DFT results

Rb2NaRhI4Br2 in C2/m by DD-r²SCANH -> calculated E_gap 3.2 eV
MgYAu4 in F-43m by r²SCAN -> calculated E_gap 0.0 eV
Ge4RuP4 in P1, -1.5% biaxial strain in the (001) plane by GGA-PBEsol -> calculated E_gap 1.0 eV
Sb3PS2Se4 in Cm by DFT-LDA -> calculated E_gap 0.3 eV